We ran AM05 on silicon-site boron (B_Si) (site 1 of 7) in ordered Ge0.125Si0.875 (Pm) (1 in every 28 substituted) (remark: doubtful: it includes the strain energy of another functional's geometry) and found that its substitution energy is 0.69 eV.
We ran SCAN on Cd substituting for Zn in wurtzite ZnS (P63mc) (1 in 18) (remark: doubtful: it includes the strain energy of another functional's geometry) and found that its substitution energy is 0.52 eV.
We ran PBE+rVV10L on lead-site antimony (Sb_Pb) (site 2 of 2) in ordered PbZr0.5Ti0.5O3 (P4mm) (1 in every 6 substituted) (remark: doubtful: it includes the strain energy of another functional's geometry) and found that its substitution energy is 1.41 eV.
When arsenic-site selenium (Se_As) (8-fold site) in RbCd4As3 (R-3m) (1 in every 12 substituted) is calculated with DFT-PBE (remark: doubtful: it includes the strain energy of another functional's geometry), the substitution energy is -0.32 eV.
We ran AM05 on scandium-site indium (In_Sc) (site 1 of 3) in Sc5AlN6 (C2/m) (1 in every 10 substituted) (remark: doubtful: it includes the strain energy of another functional's geometry) and found that its substitution energy is 4.98 eV.
We ran DFT (r2SCAN) on gallium-site indium (In_Ga) (site 2 of 2) in Ga2AlAs3 (P6_3mc) (1 in every 12 substituted) and found that its substitution energy is 0.25 eV.
We ran DFT (r2SCAN) on silicon-site boron (B_Si) (site 1 of 5) in Ge7Si5 (P3m1) (1 in every 15 substituted) (remark: doubtful) and found that its substitution energy is 0.85 eV.
We ran MACE-MPA-0 (machine-learned potential) on tellurium-site chlorine (Cl_Te) (next to 1 Cd and 3 Mg) in ordered Cd0.5Mg0.5Te (P3m1) (1 in every 18 substituted) and found that its substitution energy is -0.48 eV.
We ran AM05 on silver-site magnesium (Mg_Ag) in Na3AgIn2 (Fd-3m) (1 in every 4 substituted) (remark: doubtful: it includes the strain energy of another functional's geometry) and found that its substitution energy is 0.08 eV.
When Ca substituting for Ag in SrAg2ZrTe4 (Cmm2) (1 in 8) is calculated with DFT-PBE, the substitution energy is -2.23 eV.
We ran DFT-PBEsol on copper-site silver (Ag_Cu) in Al2Cu (P-3m1) (+2% equibiaxial strain in (0001) ∥ cubic {111}, replacing 1 in every 9) and found that its substitution energy is 0.18 eV.
When hafnium-site zirconium (Zr_Hf) in cubic Laves phase HfZn2 (1 in every 8 substituted) is calculated with revPBE (remark: doubtful: it includes the strain energy of another functional's geometry), the substitution energy is -0.19 eV.
We ran MACE-MPA-0 (machine-learned potential) on silver-site zinc (Zn_Ag) in LaAgPbSb (P4/nmm) (1 in every 8 substituted) and found that its substitution energy is -0.12 eV.
We ran MACE-MPA-0 (machine-learned potential) on strontium-site barium (Ba_Sr) in SrTl (P4/mmm) (biaxial ε∥ = +2.4% on (001), doping level 1/16) and found that its substitution energy is 0.09 eV.
When antimony-site tin (Sn_Sb) in pyrite-type PtSb2 (1 in every 16 substituted) is calculated with DFT-PBEsol, the substitution energy is 0.24 eV.
We ran PET-MAD-S 1.6+D3(BJ) (machine-learned potential) on niobium-site molybdenum (Mo_Nb) (site 2 of 4) in ordered Ta0.25Nb0.75Sb (Cm) (1 in every 12 substituted) and found that its substitution energy is 1.02 eV.
We ran SevenNet-0 (machine-learned potential) on indium-site manganese (Mn_In) in CuIn2S4 (I4_1/amd) (1 in every 8 substituted) and found that its substitution energy is -0.22 eV.
When iron-site zinc (Zn_Fe) (next to 8 Fe) in Fe9Co7 (Pm-3m) (1 in every 18 substituted) is calculated with DFT-PBEsol, the substitution energy is 0.40 eV.
When Ga substituting for Ni in FePt2Ni (P4/mmm) (1 in 8) is calculated with DFT (LDA) (remark: not the ground state), the substitution energy is -0.84 eV.
We ran PET-OMat-S+D3(BJ) (machine-learned potential) on aluminum-site lead (Pb_Al) in ordered Ga0.25Al0.75N (P-43m) (1 in every 12 substituted) and found that its substitution energy is 5.84 eV.
When silicon-site antimony (Sb_Si) (site 2 of 2) in α-Si3N4 (P31c) (1 in every 12 substituted) is calculated with DFT-PBEsol (remark: doubtful: it includes the strain energy of another functional's geometry), the substitution energy is 6.70 eV.
We ran DFT-PBEsol on zinc at a substitutional site (Zn_W) in W (1 in every 32 substituted) (remark: doubtful) and found that its substitution energy is 1.07 eV.
We ran MACE-MPA-0 (machine-learned potential) on Sn substituting for Bi in BiTaS4 (P-6m2) (1 in 4) (remark: doubtful: it includes the strain energy of another functional's geometry) and found that its substitution energy is -0.97 eV.
When Se substituting for S (next to 3 Mo) in MoZrS4 (P-6m2) (1 in 16) is calculated with rev-vdW-DF2 (remark: doubtful: it includes the strain energy of another functional's geometry), the substitution energy is 0.34 eV.